DFT results

Co4Rh5Zn (P4/mmm), +2% axial strain in the [100] direction; BEEF-vdW; D(E) averaged from about 0.2 eV below to about 0.2 eV above EF: 1.361 states/eV per atom; spin polarization around the Fermi energy: -10.79 %; largest single-site spin moment (m_max): 1.807 μB
UCoAs2 (P4/nmm); DFT (LDA) (remark: doubtful); D(E) averaged from about 0.2 eV below to about 0.2 eV above EF: 1.673 states/eV per atom; spin polarization around the Fermi energy: 60.48 %; largest single-site spin moment (m_max): 0.878 μB
Hf2TiSSe5 (P3m1), +1% equibiaxial strain in (0001); rev-vdW-DF2; D(E) averaged from about 0.2 eV below to about 0.2 eV above EF: 0.135 states/eV per atom; E_strain: 1.784 meV/atom; mean in-plane stress (negative in compression): 1.302 GPa
CoIr3Ge2 (P-6m2); DFT (r2SCAN); D(E) averaged from about 0.2 eV below to about 0.2 eV above EF: 0.584 states/eV per atom
Au6CdBi (Pmm2); MS-PBEl; D(E) averaged from about 0.2 eV below to about 0.2 eV above EF: 0.237 states/eV per atom
CaCo5 (P6/mmm), +2.4% shear strain between [11-20] and [1-100]; DFT (r2SCAN) (remark: doubtful: the cells may be in different spin or electronic states, so their differences needn't come from the stated change); D(E) averaged from about 0.2 eV below to about 0.2 eV above EF: 0.948 states/eV per atom; spin polarization around the Fermi energy: -78.63 %; largest single-site spin moment (m_max): 1.829 μB
Pd2CoSn (F-43m); SCAN; D(E) averaged from about 0.2 eV below to about 0.2 eV above EF: 0.421 states/eV per atom; average Fermi velocity: 8.640 10⁵ m/s; spin polarization around the Fermi energy: -15.28 %; largest single-site spin moment (m_max): 1.896 μB
ScHfBi (P4/nmm); hybrid DFT (HSE06); D(E) averaged from about 0.2 eV below to about 0.2 eV above EF: 0.570 states/eV per atom